## WPt2(001) (No. 63), 6.8-Å-thick slab
GGA-PBEsol results
surface formation energy: 2.26 J/m2

## CrIr3 (Pmmn), neutral Ir vacancy (site 1 of 2), 32-atom cell
GGA-PBEsol results
electronic DOS in a window of about ±0.4 eV centered on the Fermi energy: 0.862 states/eV per atom
electron spin polarization in an energy window around E_F: 3.65 %
total magnetic moment per cell: 0.939 μB
maximum site-projected spin moment: 0.452 μB

## Mn3FeC4 (No. 25)
GGA-PBEsol results
Poisson's ratio from the Hill-averaged bulk and shear moduli: 0.371
longitudinal wave speed c_L in a polycrystal: 7.896 km/s
transverse wave speed c_T in a polycrystalline solid: 3.574 km/s
Debye temperature from elastic constants: 574.9 K

## Zn8S4Se3Te (No. 25), neutral vacant Se site (VSe) (site 2 of 2), vs. pure elements, 32 atoms/cell
GGA-PBEsol results
formation energy E_f: 3.38 eV

## La8RuIrPt2 (No. 10)
GGA-PBEsol results
lattice parameter a: 6.735 angstrom
cell length b: 8.498 angstrom
c: 6.765 angstrom

## Sr2TaN3 (C2/c), (001) surface, 6.2 Å film
GGA-PBEsol results
ionisation energy: 3.87 eV

## Mg9InSn2 (No. 123), Pb-on-In substitution (PbIn), 1 out of 4
rMS-RPBEl results
electronic DOS in a window of about ±0.4 eV centered on the Fermi energy: 0.388 states/eV per atom

## ZrV2B2 (No. 139), Nb-on-vanadium substitution (Nb(V)), 1 out of 10
r²SCAN results
lattice parameter a: 3.440 angstrom
c: 10.03 angstrom
mean distance between the dopant and its 8 nearest neighbours: 2.453 angstrom
ΔV_atom/V_atom: 1.957 %

## La2FeAlO6 (I4/m), neutral Fe vacancy, 40-atom cell, from the pure elements
HSE results
remark: not the ground state; doubtful: it includes the strain energy of another functional's geometry
formation energy E_f: 9.48 eV

## PdAu2In (I-4m2)
r²SCAN results
electronic DOS in a window of about ±0.2 eV centered on the Fermi energy: 0.369 states/eV per atom
average Fermi velocity: 9.382 10⁵ m/s

## BaLaSiGe (No. 36)
PBEsol+D3(BJ) results
remark: doubtful: it includes the strain energy of another functional's geometry
energy of mixing ΔE_mix (reference states: BaLaSi2 and BaLaGe2, both in space group Cmcm): 8.889 meV/atom

## CrIrNi, (010) film, thickness ≈ 8 Å, indices referred to the ordered cell
HSE results
workfunction: 5.15 eV

## SrHN (No. 107)
r²SCAN results
cell volume per atom: 14.3 Å3/atom

## Ag6InSn (No. 187), Bi-on-Sn substitution (BiSn), 1 out of 6
r²SCAN+SOC results
remark: doubtful: it includes the strain energy of another functional's geometry
substitution energy E_sub: 0.44 eV

## InGa4As2Sb3 (No. 160), Se-on-Sb substitution (SeSb) (site 3 of 3), 1 out of 9
SOGGA11 results
electronic DOS in a window of about ±0.4 eV centered on the Fermi energy: 0.189 states/eV per atom

## rhombohedral barium titanate, Cr-on-Ti substitution (CrTi), 25% Cr doping
LC-ωPBE results
remark: doubtful
calculated max. energy gap near E_F: 8.232 eV
measured: undoped BaTiO3 (perovskite, P4mm): band gap = 3.3 eV (approximate)